DFT results

PBEsol ΔSCF on r²SCAN+rVV10 geometries run on clean (0001) surface of ruthenium, Cl atom (bonded to 3 Ru of the surface; one of 2 alike) of the adsorbed product of the step MoCl4* → MoCl3* + Cl* (earlier: MoCl5 dissociates at its bond to Cl), areal coverage of 0.99 per square nanometer (remark: its lab check passed, but had no case like this; the product may have lower forms) finished: Cl 2p3/2 BE (vs. EF, one-point calibration to experiment) = 198.87 eV